HgPbTe$_{2}$ in R-3m
functional: rSCAN
remark: doubtful: it includes the strain energy of another functional's geometry
energy of formation: -0.24 eV per atom

SnCdPb$_{3}$S$_{5}$ in I4mm
functional: DFT-r2SCAN
remark: doubtful: it includes the strain energy of another functional's geometry
energy of formation: -0.61 eV per atom

Mo$_{2}$Pb$_{3}$O$_{7}$ in I4/mmm
functional: LAK
remark: doubtful: it includes the strain energy of another functional's geometry
energy of formation: -1.65 eV per atom

Zn$_{3}$Mg$_{5}$SSe$_{7}$ in R3m
functional: DFT-PBEsol
energy of formation: -1.02 eV per atom

GaAl2Sb3 in Cm, Cm order
functional: DFT (LDA)
remark: doubtful: it includes the strain energy of another functional's geometry
energy of formation: -0.14 eV per atom

La2GeSiO7 in Cm
functional: MACE-MPA-0+D3(BJ) (machine-learned potential)
energy of formation: -3.10 eV per atom

SnPbBa$_{2}$O$_{6}$ in P4/mmm
functional: DFT-PBE
remark: doubtful: it includes the strain energy of another functional's geometry
energy of formation: -1.99 eV per atom

ScBiO$_{3}$ in Pm-3m
functional: DFT-PBEsol
remark: doubtful: it includes the strain energy of another functional's geometry
energy of formation: -2.11 eV per atom

GaH2F in P4/mmm
functional: PET-MAD-S 1.6 (machine-learned potential)
energy of formation: -0.76 eV per atom

2H-SiC in P63mc, started as wurtzite
functional: PW91
remark: doubtful: it includes the strain energy of another functional's geometry
energy of formation: -0.28 eV per atom
observed: SiC (3C, F-43m): formation enthalpy -62.7 kJ/mol (298 K)

NbBa$_{2}$BiO$_{6}$ in P4/mmm
functional: DFT-PBE
energy of formation: -2.37 eV per atom

B$_{2}$Te$_{5}$ in I4/m
functional: DFT-PBEsol
energy of formation: 0.21 eV per atom